Calculations on In2Ga2AsSb3 (space group Cm) with PBEsol yield a formation energy of -0.12 eV/atom.
Calculations on a sheet of NiO8Cl2 (+1% biaxial strain in its plane) with HSE06 yield a largest spin moment on one atom of 1.760 μB.
Calculations on Sb2Te3 (space group R-3m) (at 2 gigapascals) with PBE+D3 yield a lowest optical phonon at the zone centre (negative if imaginary) of 57.66 cm⁻¹.
Calculations on ScTaInC (space group P3m1) (P3m1 order with 17% unlike pairs) with PET-MAD-S 1.6 (machine-learned potential) yield a bulk modulus of 108 GPa.
Calculations on a 2D form of GeBi2Te4 with PBE (remark: doubtful) yield an electron affinity of 4.93 eV.
Calculations on VMnNiGe (space group F-43m) (at 16 gigapascals) with LDA (VWN) yield a density of states within about 0.2 eV of the Fermi level of 1.424 states/eV per atom, a mean Fermi velocity of 1.842 10⁵ m/s, a spin polarisation near the Fermi level of 6.52 % and a largest spin moment on one atom of 0.186 μB.
Calculations on BaSrHf2O6 (space group P4/mmm) (ε_biax = +0.75% in the (001) plane) with HSE06@PBE yield a calculated smallest direct gap of 5.664 eV.
With MACE-MPA-0 (machine-learned potential), we obtain for IrSi (space group Pm-3m) (with the lattice vectors of CoSi) (remark: without LO-TO splitting) a highest zone-center phonon of 348 cm-1.
Calculations on GaB3N2As2 (space group Pmm2) (at 4 gigapascals) with LDA yield a volume of 12.3 Å³/atom.
With PBE+D3, we obtain for B2AlP2As (space group P3m1) (+2.4% uniaxial strain along [0001], other dimensions held) a lowest optical phonon at the zone centre (negative if imaginary) of 108.5 cm⁻¹.
With HSE06@PBE, we obtain for ZrGe2SiO8 (space group C2) (-1.5% biaxial strain in the (001) plane) a calculated smallest direct gap of 6.320 eV.
With r²SCAN, we obtain for KLaAl2Ge2 (space group Pmm2) (remark: doubtful: it includes the strain energy of another functional's geometry) a formation energy of -0.41 eV/atom.
Calculations on TaGeSi (space group P2) (at 8 gigapascals) with PBE yield a density of states within about 0.4 eV of the Fermi level of 0.366 states/eV per atom.
With LDA, we obtain for CrPtSe4 (space group P-3m1) (remark: doubtful: it includes the strain energy of another functional's geometry) a formation energy of -0.35 eV/atom.
With r²SCAN+D3(BJ), we obtain for Li2NF (space group P-6m2) (remark: doubtful: it includes the strain energy of another functional's geometry) a formation energy of -1.78 eV/atom.
With SevenNet-l3i5 (machine-learned potential), we obtain for HfCo5NiGe6 (space group Cmm2) (remark: without LO-TO splitting) a highest zone-center phonon of 325 cm-1.